DFT results

formula & space group & case & theory & remark & result \\
\hline
Hf2Fe2Zn & P4/mbm & neutral Zn vacancy, 30-atom cell & N12 & - & average DOS within approximately ±0.4 eV of the Fermi level 1.100 states/eV per atom; spin polarisation near the Fermi level -17.41 %; net μ_spin per cell 11.4 Bohr magnetons; maximum atom-resolved spin moment 1.280 Bohr magnetons \\
SnAg5P2Se8 & P1, #1 & dopants close together & PBEsol & doubtful: the reference from which the result counts may be unsound & pair binding energy (negative = bound) -0.002 eV \\
MgSrGe & Pnma, #62 & (001) face, 8.5 Å thick film & HSE06 & - & average nearest-neighbour interatomic distance 2.860 Å; slab thickness between the outermost nuclei 7.562 Å; minimum nearest-neighbour distance 2.698 Å \\
Al3CuRu & I4mm, #107 & - & PBEsol & - & C33 253.6 GPa; C44 104.4 GPa; Hill-averaged Poisson ratio 0.276; longitudinal sound velocity vl (polycrystalline) 6.592 km/s; transverse elastic wave velocity in the polycrystal 3.667 km/s; Debye temperature derived from elastic moduli 510.4 K \\